Task: estimate the DFT (r2SCAN) result for a Si vacancy near the SiO<sub>2</sub>/Si<sub>0.75</sub>Ge<sub>0.25</sub>(001) interface (Si<sub>0.75</sub>Ge<sub>0.25</sub> strained to Si) (3.3 Å into the Si0.75Ge0.25 from interface 2, at a site bonded to 1 Ge + 3 Si, Fermi level at the VBM of Si0.75Ge0.25, against Si) (remark: one site in one model; a nearby site is lower; a lower state of another sort isn't counted; not converged with the cell's size; not checked against measurements).
Answer: ΔE<sub>f</sub>, charge state +1 3.37 eV

Task: estimate the DFT (r2SCAN) result for F_O in amorphous In-Ga-Zn-O (In:Ga:Zn = 1:4:1) (at an O site originally bonded to Ga at 1.80 Å, Ga at 1.81 Å, Ga at 2.03 Å, Fermi level at the conduction band minimum, against ½F2 and ½O2) (remark: a learned potential made the glass; not checked against measurements; one site in one model; the ion has left its site, so it's more like an interstitial near a neutral vacancy).
Answer: ΔE<sub>f</sub> (charge -1) 0.46 eV

Q: What does optB88-vdW//rev-vdW-DF2 give for atomic H adsorbed on Ru(0001) precovered with 1.9 PhEt per nm² (1.59 nm² cell, PhEt: ethylbenzene) (remark: the same calculation in rev-vdW-DF2 missed its lab check on clean surfaces)?
A: The ΔE<sub>form</sub>, H<sub>2</sub>(g) reference is -0.53 eV.

Q: What does hybrid DFT (HSE06) give for interstitial H near the interface of SiO2 on the polar faces of 4H-SiC (2.0 Å into the amorphous SiO2 from interface 2, the C face, (000-1), of 4H-SiC against SiO2, bonded to 1 O at charge +1, bonded to 1 C at charge -1, Fermi level at the VBM of 4H-SiC, against H2 molecules) (remark: one site in one model; not checked against measurements)?
A: The ΔE<sub>f</sub>, charge state +1 is -0.82 eV.

Task: estimate the rev-vdW-DF2 result for Rh(CO)<sub>4</sub>(ads) on O-precovered Rh(111) with an O areal density of 4.0 × 10^14 cm⁻² (1.01 nm² cell) (remark: this method missed its lab check on clean surfaces; a ligand is bound by another atom than usual; the layer rearranges into a higher form than its reference, and a lower one may exist; the search may have missed a lower arrangement of the layer).
Answer: ΔE<sub>form</sub> (ref. Rh(s), CH<sub>4</sub>(g), H<sub>2</sub>O(g), H<sub>2</sub>(g)) 5.19 eV and ΔE<sub>ads</sub> relative to the clean surface (positive = weaker adsorption) 0.56 eV

Q: What does r2SCAN+rVV10//rev-vdW-DF2 give for CCHC* on TiSi<sub>2</sub>(131) (C54 phase, Si/Ti termination, cell with a < b < c) (remark: the same calculation in rev-vdW-DF2 missed its lab check)?
A: The reaction energy of formation from gaseous CH<sub>4</sub> and gaseous H<sub>2</sub> is 4.00 eV.

Q: What does r2SCAN+rVV10//rev-vdW-DF2 give for CHCHCHCHCCC_ads on molybdenum (110) (remark: the same calculation in rev-vdW-DF2 missed its lab check)?
A: The reaction energy of formation from gaseous CH<sub>4</sub> and gaseous H<sub>2</sub> is 6.36 eV.

Task: estimate the RPBE//rev-vdW-DF2 result for CH<sub>2</sub>CCH adsorbed on the Co/Si termination of CoSi<sub>2</sub>(110) (remark: the same calculation in rev-vdW-DF2 missed its lab check).
Answer: reaction energy of formation from gaseous CH<sub>4</sub> and gaseous H<sub>2</sub> 4.14 eV

Q: What does optB88-vdW//rev-vdW-DF2 give for CCCHCHCHCHCHCO_ads on copper (111) (remark: the same calculation in rev-vdW-DF2 missed its lab check)?
A: The energy of formation from CH<sub>4</sub>(g), H<sub>2</sub>O(g) and H<sub>2</sub>(g) is 11.78 eV.

Q: What does HISS give for interstitial O near the interface of SiO2 on Si(110) (2.0 Å into the Si from interface 1, bonded to 2 Si at charge 0, Fermi level at the VBM of Si, against O2 molecules) (remark: one site in one model; not checked against measurements)?
A: The ΔE<sub>f</sub>, charge state 0 is -3.50 eV.

Task: estimate the RPBE//rev-vdW-DF2 result for OSiO adsorbed on the Al/Rh termination of RhAl(110) (remark: the same calculation in rev-vdW-DF2 missed its lab check).
Answer: energy of formation from H<sub>2</sub>O(g), SiH<sub>4</sub>(g) and H<sub>2</sub>(g) -1.60 eV

Q: What does RPBE//rev-vdW-DF2 give for Al(N(CH3)2)(acac) adsorbed on Al/Co-terminated CoAl(110) (acac: acetylacetonate) (remark: the same calculation in rev-vdW-DF2 missed its lab check)?
A: The formation energy relative to Al(s), CH<sub>4</sub>(g), H<sub>2</sub>O(g), NH<sub>3</sub>(g) and H<sub>2</sub>(g) is 5.78 eV.

Task: estimate the hybrid DFT (HSE06) result for F on O's site in amorphous InGaZnO4 of low density (4.75 g/cm³) (at an O site originally bonded to Ga at 1.86 Å, Ga at 1.89 Å, In at 2.23 Å, Fermi level at the conduction band minimum, against ½F2 and ½O2) (remark: a learned potential made the glass; not checked against measurements; one site in one model).
Answer: ΔE<sub>f</sub> (charge +1) -0.64 eV and ΔE<sub>f</sub> (charge -1) 0.16 eV

Task: estimate the HISS result for an oxygen vacancy near the a-Al<sub>2</sub>O<sub>3</sub>/β-Ga<sub>2</sub>O<sub>3</sub>(-201) interface (1.0 Å into the amorphous Al2O3 from interface 2, at a site bonded to 3 Al, Fermi level at the VBM of β-Ga2O3, against O2 molecules) (remark: one site in one model; a lower structure may be missing; not checked against measurements).
Answer: ΔE<sub>f</sub>, charge state +2 -3.80 eV

Task: estimate the rev-vdW-DF2 result for CH<sub>3</sub>O adsorbed on the Co/Si termination of CoSi(100) (remark: this method missed its lab check).
Answer: energy of formation from CH<sub>4</sub>(g), H<sub>2</sub>O(g) and H<sub>2</sub>(g) 0.12 eV

Task: estimate the HISS result for Cl_O in amorphous In-Zn oxide (In:Zn = 1:3) (at an O site originally bonded to Zn at 1.98 Å, Zn at 2.03 Å, Zn at 2.04 Å, In at 2.06 Å, Fermi level at the conduction band minimum, against ½Cl2 and ½O2) (remark: a learned potential made the glass; not checked against measurements; one site in one model; the ion has left its site, so it's more like an interstitial near a neutral vacancy).
Answer: ΔE<sub>f</sub> (charge -1) 2.97 eV

Q: What does r2SCAN+rVV10//rev-vdW-DF2 give for Ni(CO)3 adsorbed on Si-terminated NiSi2(111) (remark: the same calculation in rev-vdW-DF2 missed its lab check)?
A: The ΔE<sub>form</sub> (ref. Ni(s), CH<sub>4</sub>(g), H<sub>2</sub>O(g), H<sub>2</sub>(g)) is 5.91 eV.

Q: What does rev-vdW-DF2 give for CN adsorbed on the Al/Sc termination of Al<sub>3</sub>Sc(111) (remark: this method missed its lab check; the surface itself rearranges)?
A: The energy of formation from CH<sub>4</sub>(g), NH<sub>3</sub>(g) and H<sub>2</sub>(g) is 1.83 eV.

Task: estimate the HSE06 (relaxed in HSE06) result for Cl on O's site in amorphous In-Ga-Zn oxide (In:Ga:Zn = 1:1:4) (at an O site originally bonded to Ga at 1.85 Å, Ga at 1.85 Å, Zn at 1.92 Å, Fermi level at the conduction band minimum, against ½Cl2 and ½O2) (remark: a learned potential made the glass; not checked against measurements; one site in one model).
Answer: ΔE<sub>f</sub> (charge +1) 2.45 eV

Task: estimate the HSE06 (relaxed in HSE06) result for an interstitial O<sub>2</sub> molecule in a-InGaO with In:Ga = 1:2 (at a site beside a void where it rests at charge 0 as a triplet O2 molecule, with O bonded to no metal, and O bonded to no metal, Fermi level at the conduction band minimum, against O2 gas) (remark: a learned potential made the glass; not checked against measurements, and a related check on crystals missed; without dispersion; one site in one model).
Answer: ΔE<sub>f</sub> (charge 0) 1.19 eV and ΔE<sub>f</sub> (charge -1) 0.65 eV

Q: What does HSE06 (relaxed in HSE06) give for Cl_i in a-Ga<sub>2</sub>O<sub>3</sub> (at a site where it rests at charge -1 as a chloride ion, with Cl bonded to Ga at 2.20 Å, Fermi level at the conduction band minimum, against ½Cl2) (remark: a learned potential made the glass; not checked against measurements; one site in one model)?
A: The ΔE<sub>f</sub> (charge -1) is -1.53 eV.

Task: estimate the r2SCAN+rVV10//rev-vdW-DF2 result for N(CH3)2 adsorbed on Ni-terminated δ-Ni2Si(100) (axes b < a < c) (remark: the same calculation in rev-vdW-DF2 missed its lab check).
Answer: energy of formation from CH<sub>4</sub>(g), NH<sub>3</sub>(g) and H<sub>2</sub>(g) 1.08 eV

Q: What does optB88-vdW//rev-vdW-DF2 give for Ta(CH<sub>3</sub>)<sub>2</sub> on the Si-terminated (10-12) surface of TaSi<sub>2</sub> (remark: the same calculation in rev-vdW-DF2 missed its lab check)?
A: The formation energy relative to Ta(s), CH<sub>4</sub>(g) and H<sub>2</sub>(g) is 1.03 eV.

Task: estimate the hybrid DFT (HSE06) result for interstitial hydrogen near the interface between HfO<sub>2</sub> and Si(001) (0.6 Å into the Si from interface 1, the upper (001) face of Si against HfO2, bonded to 1 O at charge +1, bonded to 1 Hf + 1 Si at charge -1, Fermi level at the VBM of Si, against H2 molecules) (remark: one site in one model; not checked against measurements).
Answer: ΔE<sub>f</sub>, charge state 0 1.23 eV and ΔE<sub>f</sub>, charge state -1 1.72 eV

Task: estimate the HISS result for interstitial N<sub>2</sub> in a-InGaZnO with In:Ga:Zn = 2:3:1 (at a site beside a void where it rests at charge 0 as an N2 molecule, with N bonded to Zn at 2.23 Å, and N bonded to no metal, Fermi level at the conduction band minimum, against N2 gas) (remark: a learned potential made the glass; not checked against measurements; without dispersion; one site in one model).
Answer: ΔE<sub>f</sub> (charge 0) 2.15 eV

Q: What does optB88-vdW//rev-vdW-DF2 give for atomic H adsorbed on Al/Ni-terminated NiAl(110) precovered with 4.3 I per nm² (0.94 nm² cell) (remark: the same calculation in rev-vdW-DF2 missed its lab check on clean surfaces)?
A: The ΔE<sub>form</sub>, H<sub>2</sub>(g) reference is -0.09 eV and the ΔE<sub>ads</sub> relative to the clean surface (positive = weaker adsorption) is 0.16 eV.

Q: What does HISS give for an interstitial N2 molecule in amorphous In-Zn oxide (In:Zn = 1:2) (at a site beside a void where it rests at charge 0 as an N2 molecule, with N bonded to Zn at 2.07 Å, and N bonded to In at 2.62 Å, Fermi level at the conduction band minimum, against N2 gas) (remark: a learned potential made the glass; not checked against measurements; without dispersion; one site in one model)?
A: The ΔE<sub>f</sub> (charge 0) is 1.30 eV.

Task: estimate the optB88-vdW//rev-vdW-DF2 result for IrCp adsorbed on Ir(111) (remark: the same calculation in rev-vdW-DF2 missed its lab check).
Answer: formation energy relative to Ir(s), CH<sub>4</sub>(g) and H<sub>2</sub>(g) 4.88 eV

Task: estimate the DFT (r2SCAN) result for N on O's site in amorphous In-Ga oxide (In:Ga = 3:1) (at an O site originally bonded to In at 2.15 Å, In at 2.16 Å, In at 2.17 Å, In at 2.21 Å, Fermi level at the conduction band minimum, against ½N2 and ½O2) (remark: a learned potential made the glass; not checked against measurements, and a related check on crystals missed; one site in one model).
Answer: ΔE<sub>f</sub> (charge -1) 4.13 eV

Q: What does RPBE//rev-vdW-DF2 give for SiCl2CH3 adsorbed on Si-terminated TiSi(210) (axes b < c < a) (remark: the same calculation in rev-vdW-DF2 missed its lab check)?
A: The reaction energy of formation from gaseous CH<sub>4</sub>, SiH<sub>4</sub>, HCl and H<sub>2</sub> is -1.55 eV.

Task: estimate the DFT (r2SCAN) result for N_O in amorphous In-Ga-Zn-O (In:Ga:Zn = 4:2:3) (at an O site originally bonded to Ga at 1.88 Å, Zn at 2.05 Å, Zn at 2.06 Å, In at 2.41 Å, Fermi level at the conduction band minimum, against ½N2 and ½O2) (remark: a learned potential made the glass; not checked against measurements, and a related check on crystals missed; a single hole may be bound too weakly; one site in one model).
Answer: ΔE<sub>f</sub> (charge 0) 4.55 eV

Task: estimate the r2SCAN+rVV10//rev-vdW-DF2 result for AlBr<sub>2</sub>_ads on tungsten (110) (remark: the same calculation in rev-vdW-DF2 missed its lab check; a bond is so stretched that an adsorbate may be little more than its pieces; some starts fell apart, so it may be short-lived).
Answer: formation energy relative to Al(s), HBr(g) and H<sub>2</sub>(g) -4.68 eV